pristine (0001) facet of α-Al2O3, etch step CF3I(g) → CF3 (on 1 O) + I (on 1 Al), with the surface's O-Al and O-Al formed (CF3I breaking its C-I bond), supercell cross-section 1.37 nm² by r2SCAN+rVV10 (remark: the saddle may be that of another motion) → μ_⊥(TS) − μ_⊥(initial surface) per cell, positive toward the vacuum 0.07 e Å